First-principles data

B19 nitinol (#51) | LDA | mean Fermi velocity 2.658 10⁵ m/s
RhIn2 (Fm-3m) | LDA | mean Fermi velocity 8.419 10⁵ m/s
Ag3Si (Cmmm) | WC (remark: doubtful) | mean Fermi velocity 9.178 10⁵ m/s
rock-salt titanium carbide (#225) | PBEsol (remark: doubtful) | mean Fermi velocity 5.608 10⁵ m/s